Computed values

According to r²SCAN, the (C_Si–Cl_C) defect complex in 4H-SiC (4H phase, q = +1, C and Si lattice sites with 4 C–Si distances of 1.88–1.90 Å and 4 Si–C distances of 1.88–1.89 Å, respectively) (remark: such values missed their lab check) has a C 1s XPS binding energy shift from the pristine host (initial-state approximation, one atom 1.3 Å away from the defect center) of 2.11 eV, an initial-state C 1s core-level binding-energy shift relative to the perfect crystal, averaged over 3 atoms 2.0 Å from the defect center of 0.90 eV, an initial-state C 1s core-level binding-energy shift relative to the perfect crystal, averaged over 2 atoms 3.4 Å from the defect center of 0.67 eV, an initial-state C 1s core-level binding-energy shift relative to the perfect crystal, averaged over 3 atoms 4.1 Å from the defect center of -0.04 eV and a C 1s XPS binding energy shift from the pristine host (initial-state approximation, one atom 4.3 Å away from the defect center) of 0.73 eV.
According to r²SCAN, Ru on C's site in C (Fd-3m) (charge 0) (remark: such values missed their lab check) has an initial-state C 1s core-level binding-energy shift relative to the perfect crystal, averaged over 4 atoms 1.8 Å from the defect center of -0.94 eV, an initial-state C 1s core-level binding-energy shift relative to the perfect crystal, averaged over 11 atoms 2.6 Å from the defect center of -0.02 eV and an initial-state C 1s core-level binding-energy shift relative to the perfect crystal, averaged over 4 atoms 3.0 Å from the defect center of 0.11 eV.